gaseous SnCl3(NHMe), name: trichloro(methylamido)tin
functional: ωB97X-D3(BJ)
minimum center–ligand bond length r(Sn–Cl): 2.285 angstrom
longest center-to-ligand Sn–Cl distance: 2.299 angstrom
distance between Sn and N: 1.981 angstrom
min ∠Cl-Sn-Cl: 106 deg
largest ∠Cl–Sn–Cl: 111 deg
smallest angle between Sn–Cl and Sn–N bonds at the same Sn atom: 109 deg

gaseous SnCl3(NMe2)
functional: PBE0-D3(BJ)
d_min(Sn-Cl), central atom to ligand: 2.301 angstrom
d_max(Sn-Cl), center to ligand: 2.319 angstrom
Sn-N bond distance, center to ligand: 1.996 angstrom
IAO charge on the central Sn: 1.35 e
net atomic charge of the central tin atom by Bader partitioning: 2.08 e